DFT results

We ran harmonic transition-state theory on optB88-vdW//rev-vdW-DF2 on the reaction (Cp)* → CHCHCHCHCH* on Si-terminated Mo5Si3(110) (remark: the same calculation in rev-vdW-DF2 missed its lab check on barriers) and found that its log10 k_fwd (s⁻¹) at 200 °C is 6.4, its log10 k_fwd (s⁻¹) at 300 °C is 7.5, its log10 k_fwd (s⁻¹) at 400 °C is 8.4 and its 300 °C reverse rate constant, log10(k/s⁻¹) is 4.6. We ran DD-PBE0 on HSE06 geometries on a Pt-for-Ga substitution (Pt_Ga) in zinc-blende GaAs (charge -2, spin 1/2, about Cs symmetry, nucleus: Pt with 4 As at 2.41 to 2.42 Å, part of the defect and with the most spin) and found that its ∫(ρ↑ − ρ↓) dV over the atom's Voronoi cell is 0.376 electrons. When wurtzite AlN with 12.5% Sr and 12.5% Sn on the cation sublattice (0 GPa, one Al36Sr6Sn6N48 quasirandom supercell, spatially uniform +P to −P switching through P6_3/mmc) is calculated with HSE06 on r²SCAN+rVV10 geometries (remark: not checked against measurements), the polarisation switching barrier is 275.6 meV per formula unit. When solid In(C13H25N2)(Me)2 (C13H25N2 has SMILES CC(=CC(C)=NC(C)(C)C)[N-]C(C)(C)C) (molecular crystal, space group Fdd2, 2 formula units per primitive cell, hypothetical packing copied from the Al analogue) is calculated with rev-vdW-DF2 (remark: the real compound may be bridged, and far less volatile), the density ρ is 1.360 g cm⁻³, the smallest lattice constant is 8.062 Å, the second largest of the lattice parameters a, b and c is 17.752 Å and the longest unit-cell edge is 24.177 Å. We ran LDA on r²SCAN+rVV10 geometries on a free-standing Hf0.5Zr0.5O2 slab (parent phase: antipolar orthorhombic Pbca, orientation: (010), cation layers: 6) (10.0 × 5.2 × 5.1 Å cell setting, Hf/Zr ordered in alternate layers, substitutional NH on 2 O site(s) per 51 Å² of each surface) (remark: not checked against measurements; sensitive to the arrangement of H) and found that its absolute vacuum-level difference between the two surfaces is 0.14 eV. When a t-HfO2 (112) slab in vacuum (P42/nmc, 8 cation layers) (indices based on a 3.6 × 3.6 × 5.2 Å unit cell, F substituted for 3 O per 36 Å² on each face, 2 F per O removed) is calculated with r²SCAN+rVV10 (remark: not checked against measurements; the bare film is only metastable; it may have no barrier to the lower form; only metastable), the ionization energy shift with respect to the bare film (referenced to the bulk band edge, average of both faces) is 3.82 eV. We ran HSE on near-interfacial V_O defect with one H atom added, a-La2O3 on a-SiO2 (within non-crystalline SiO2, 0.3 Å from interface no. 1) (remark: one site in one model; the passivant doesn't stay bonded at the defect; includes a wider rearrangement of the stack; an unsure charge correction; its depth differs with its charge; this method missed its lab check) and found that its thermodynamic transition level ε(+3/+1) relative to the valence band maximum of amorphous La2O3 is 1.61 eV. When the etch step (*Si)(*SiH)2Si• + FNO(g) → (*Si)(*SiH)2SiF + NO(g) (the dangling bond taking F from FNO) on H-Si(110) surface with each top Si atom singly terminated (1.25 nm² surface cell) is calculated with r²SCAN+rVV10 (remark: its k-points omit Γ, so the gap may be too wide), the slab HOMO energy vs. vacuum before the reaction step is -5.07 eV and the vacuum-referenced lowest unoccupied eigenvalue of the slab prior to the step is -3.87 eV. When the gas-phase dissociation P(NH2)(OtBu)2⁺ → P(OtBu)2⁺ + NH2 is calculated with ωB97M-V//ωB97X-D3(BJ) (remark: not checked against measurements), the 0 K dissociation energy is 2.01 eV. We ran r²SCAN on the O–P complex (O_P–P_In) in zinc-blende InP (#216) (charge +1, C3v symmetry, atom: the defect's O, with 3 In as neighbours) (remark: further local modes may be missing) and found that its largest eigenvalue of the on-site force-constant matrix (all other atoms held fixed) is 10.4 eV/Å², its second-largest eigenvalue of the single-atom Hessian (all other atoms frozen) is 10.4 eV/Å² and its on-site force constant along the softest direction (all other atoms fixed) is 2.71 eV/Å². We ran BEEF-vdW on rev-vdW-DF2 geometries on an ordered monolayer of the phosphonic acid C12H27O3P (R-PO(OH)2 → RPO3* + H2, R = dodecyl) on bare Ir(111) (5.24 molecules per nm², 1 per cell) (remark: this kind of calculation missed its lab check; such changes were mostly too negative) and found that its work function change upon coating is -1.83 eV. We ran PBEsol ΔSCF on r²SCAN geometries on the C–P complex (C_Si–P_Si) in 4H-SiC (4H polytype, charge -1, on the Si site with 4 C at 1.88 to 1.89 Å, atom: C with 3 C at 1.60 to 1.61 Å, part of the defect) (remark: such values missed their lab check) and found that its C 1s core-level binding energy shift relative to the average over C sites in the perfect crystal is 0.78 eV.